Compound  Case  Theory  Energy change of the cation on relaxation from the neutral geometry [eV]
gaseous B(NH2)3  name: triaminoborane  ωB97M-V//ωB97X-D3(BJ)  -0.13